DFT results

compound & system & method & remark & transition level (1-/1+) above E$_v$ [eV] & transition level (1-/1+) below E$_c$ [eV] \\
\hline
t-lanthanum orthoniobate & H$_\text{i}$ center & r2SCAN with HSE06 band edges & further charges may be stable & 3.95 & 1.82 \\